Calculated properties

1. BiAuO2 (P4mm): PBE+D3(BJ) density ρ 11.74 g/cm3, average nearest-neighbour interatomic distance 2.306 angstrom, lattice constant a 4.032 angstrom, c lattice constant 3.809 angstrom, avg. NN distance at the Au site (4 neighbors) 2.317 angstrom
2. chalcopyrite CuGaS2 (I-42d): PBEsol density ρ 4.407 g/cm3, average nearest-neighbour interatomic distance 2.285 angstrom, lattice constant a 5.310 angstrom, c lattice constant 10.55 angstrom, avg. NN distance at the S site (4 neighbors) 2.295 angstrom; vs measured: density = 4.4 g/cm³ (gallite), a = 5.35, c = 10.46 Å (chalcopyrite, 298 K)
3. cubic barium tin oxide, ε_[001] = -0.5%, uniaxial: r2SCAN density ρ 7.157 g/cm3, average nearest-neighbour interatomic distance 2.235 angstrom, shortest O nearest-neighbour distance 2.057 angstrom, first-shell O bond distance (max.) 2.070 angstrom, average lateral strain 0.119 %; vs measured: unstrained BaSnO3 (Pm-3m): density = 7.24 g/cm³
4. Sr2NbSnO6 (C2/m): PBE density ρ 5.633 g/cm3, average nearest-neighbour interatomic distance 2.132 angstrom, lattice constant a 10.07 angstrom, unit cell dimension b 5.843 angstrom, c lattice constant 5.904 angstrom, lattice parameter β (conventional cell) 124.9 °
5. Al2BeCSi (P3m1), under 3 GPa pressure: r2SCAN density ρ 2.417 g/cm3, average nearest-neighbour interatomic distance 2.006 angstrom, avg. NN distance at the Be site (9 neighbors) 2.684 angstrom
6. lithium hydride (Fm-3m), ε_[110] = +1.5%, uniaxial: PBE density ρ 0.816 g/cm3, average nearest-neighbour interatomic distance 1.994 angstrom, shortest H nearest-neighbour distance 1.994 angstrom, first-shell H bond distance (max.) 2.014 angstrom, average lateral strain -0.097 %; vs measured: unstrained LiH (Fm-3m): density = 0.775 g/cm³ (298 K, X-ray lattice constant)
7. TaLaPb2O6 (Pmm2): rev-vdW-DF2 density ρ 7.948 g/cm3, average nearest-neighbour interatomic distance 2.097 angstrom, lattice constant a 3.991 angstrom, unit cell dimension b 8.016 angstrom, c lattice constant 5.422 angstrom, avg. NN distance at the La site (5 neighbors) 2.322 angstrom
8. Cr2Mo2CN3 (P-6m2), P-6m2-ordered, unlike-pair fraction 20%: PBEsol density ρ 8.067 g/cm3, average nearest-neighbour interatomic distance 2.071 angstrom, lattice constant a 2.794 angstrom, c lattice constant 21.32 angstrom